According to PBE, the trigonal CaAl2Ge2 (11-20) surface in P-3m1, #164 (4.2 Å thick film) has an ionization potential (IP) of 4.38 eV.
At the PBE+D3(BJ) level, β-Bi2Pd (biaxially strained by -1.2% in the (001) plane) shows a density of states within about 0.4 eV of the Fermi energy of 0.390 states/eV per atom.
At the PBE level, the trigonal Ga3AsSb2 (11-20) surface in P3m1, #156 (4.2 Å thick film) shows an E_vac − E_CBM of 3.59 eV.
At the PBE level, the (010) surface of PtNiGe2 in Pmc21 (6.1 Å film) shows a γ_surf of 1.52 J m-2.
At the LDA level, the NaCl-type CdTe (110) surface (8.6 Å thick film) shows a work function φ of 5.13 eV. In experiments on CdTe (F-43m), the work function is 5.7 eV.
According to mBJ, monoclinic Al2NP in Cm, #8 (biaxially strained by -2.25% in the ordered crystal's own (10-10) plane) has a computed widest gap in the density of states around E_F of 0.210 eV and a computed energy of the lowest unoccupied state relative to the highest occupied state of 0.210 eV.
According to PBE+D3(BJ), an atomically thin sheet of trigonal VSe2 in P-3m1, #164 (4 layers thick) (remark: not the ground state) has a density of states within about 0.2 eV of the Fermi energy of 0.650 states/eV per atom, a spin polarisation in the vicinity of the Fermi level of -2.83 % and a highest spin magnetic moment among all atomic sites of 0.446 Bohr magnetons.
According to PBEsol, FeB-type TiSi in Pnma has a volume of 14.5 A^3/atom.